Calculated properties

Task: estimate the HSE06 hybrid DFT result for TiPtS3O [Cm] (remark: doubtful: it includes the strain energy of another functional's geometry).
Answer: formation energy -0.9 eV/atom